Computed values

r²SCAN with spin–orbit coupling run on orthorhombic BaLaAuTe3 (Cmcm), holes (remark: The undoped crystal's own electrons and holes change the coefficient by 10 μV/K or more up to 10¹⁸ per cm³ at 900 K, and the second set's often at heavier doping and lower temperature too. Those values hang on the gap, and on giving electrons and holes the same relaxation time. r2SCAN usually makes a gap too narrow. HSE06 gives these bands a gap of 1.17 eV) finished: highest power factor over relaxation time (with a coefficient of at least 100 microvolt per K, 300 K) = 3.2 ×10¹⁰ W/(m K² s)
HSE06 with spin–orbit coupling run on tetragonal zirconium silicon selenide (P4/nmm), holes finished: highest power factor over relaxation time (300 K) = 35 ×10¹⁰ W/(m K² s), highest power factor over relaxation time (600 K) = 77 ×10¹⁰ W/(m K² s), highest power factor over relaxation time (900 K) = 92 ×10¹⁰ W/(m K² s)
r²SCAN with spin–orbit coupling run on Zr2TlC (P63/mmc), holes (remark: The undoped crystal's own electrons and holes change the coefficient by 10 μV/K or more up to 10²¹ per cm³ at 300 K, up to 10²¹ at 600 K and up to 10²¹ at 900 K, and the second set's often at heavier doping and lower temperature too. Those values hang on the overlap, and on giving electrons and holes the same relaxation time. r2SCAN can close a real gap. HSE06 gives these bands no gap) finished: highest power factor over relaxation time (300 K) = 3.5 ×10¹⁰ W/(m K² s), highest power factor over relaxation time (600 K) = 7.9 ×10¹⁰ W/(m K² s), highest power factor over relaxation time (900 K) = 11 ×10¹⁰ W/(m K² s)
r²SCAN with spin–orbit coupling run on tetragonal cesium tetrachloroplatinate (P4/mmm), electrons finished: highest power factor over relaxation time (300 K) = 11 ×10¹⁰ W/(m K² s), highest power factor over relaxation time (600 K) = 20 ×10¹⁰ W/(m K² s), highest power factor over relaxation time (900 K) = 24 ×10¹⁰ W/(m K² s)
HSE06 with spin–orbit coupling run on ZnHfF6 (Fm-3m), electrons finished: highest power factor over relaxation time (with a coefficient of at least 100 microvolt per K, 600 K) = 8.6 ×10¹⁰ W/(m K² s), highest power factor over relaxation time (with a coefficient of at least 100 microvolt per K, 900 K) = 18 ×10¹⁰ W/(m K² s)
r²SCAN with spin–orbit coupling run on tetragonal SrCu2O4 (I41/a), electrons (remark: The undoped crystal's own electrons and holes change the coefficient by 10 μV/K or more up to 10¹⁸ per cm³ at 600 K and up to 10¹⁹ at 900 K, and the second set's often at heavier doping and lower temperature too. Those values hang on the gap, and on giving electrons and holes the same relaxation time. r2SCAN usually makes a gap too narrow. HSE06 gives these bands a gap of 2.30 eV; The electrons are so heavy that they may hop rather than move in bands, which the calculation assumes) finished: highest power factor over relaxation time (300 K) = 8.7 ×10¹⁰ W/(m K² s), highest power factor over relaxation time (600 K) = 14 ×10¹⁰ W/(m K² s), highest power factor over relaxation time (900 K) = 16 ×10¹⁰ W/(m K² s)
HSE06 with spin–orbit coupling run on monazite-type yttrium phosphate, electrons finished: highest power factor over relaxation time (300 K) = 8.9 ×10¹⁰ W/(m K² s), highest power factor over relaxation time (600 K) = 20 ×10¹⁰ W/(m K² s), highest power factor over relaxation time (900 K) = 25 ×10¹⁰ W/(m K² s)
HSE06 with spin–orbit coupling run on stannite Ag2CdSnSe4, electrons finished: highest power factor over relaxation time (300 K) = 1.1 ×10¹⁰ W/(m K² s), highest power factor over relaxation time (600 K) = 3.2 ×10¹⁰ W/(m K² s), highest power factor over relaxation time (900 K) = 5.8 ×10¹⁰ W/(m K² s)